Simulation summary

Al1 Zn5 [Cmmm] was studied in DFT (r2SCAN), where its N_3d(E_F) of Zn in states/(eV·Zn atom) equals 0.011 and its N_3p(E_F) of Al in states/(eV·Al atom) equals 0.36.
Within DFT (r2SCAN), Sr2CoRu3Si4 [P-4m2] is found to have an interband imaginary permittivity ε″ at 0.5 eV of 24, an interband imaginary permittivity ε″ at 0.75 eV of 29, an interband imaginary permittivity ε″ at 1 eV of 23, an interband imaginary permittivity ε″ at 1.25 eV of 18, an interband imaginary permittivity ε″ at 1.5 eV of 14 and an interband imaginary permittivity ε″ at 2 eV of 12.
LiFe4CrO8 [C2/m] was studied in r2SCAN+U, where its m*_DOS (electrons) equals 2.0 m_e, its CB effective density of states at room temperature equals 7.2e+19 cm^-3, its energy separation to the next conduction band of the same spin equals 0.21 eV, its absolute energy difference between the majority- and minority-spin conduction band edges equals 0.57 eV, its m_h* equals 4.3 m_e and its hole DOS mass m_dh equals 3.8 m_e.
Rb3MoO3F3 [R3] was studied in DFT (r2SCAN), where its conduction-band effective mass equals 4.70 m_e.
Within DFT (r2SCAN), Ba2 Nb1 O6 Pd1 [Fm3̄m] is found to have a 400–700 nm absorption cross section per volume of a sphere in water in the small-particle limit of 5.2 μm²/μm³ and a 700–1350 nm absorption cross section per volume of a sphere in water in the small-particle limit of 19 μm²/μm³.
Within r2SCAN + spin-orbit coupling, Cu1 Ga1 Mn4 Se8 [F4̄3m] is found to have a spin-only saturation magnetization μ₀M_s of 0.62 T.
TaMoAs4 [Cm] was studied in DFT (r2SCAN), where its ΔE_f equals -0.4 eV/atom.
Within DFT (r2SCAN), Ac1 Na2 O6 Pu1 [P2₁/c] is found to have a conduction-band effective mass of 21.00 m_e.